Calculated properties

Q: What does RPBE give for N solute at the Σ9 (114)[1-10] STGB in fcc Rh (with 0.82 solute atoms per square nanometre) (remark: the same calculation in r2SCAN missed its lab check)?
A: The ΔE<sub>seg</sub> of the lowest-energy segregation site vs. the most stable bulk Rh site (negative = favourable) is -1.08 eV.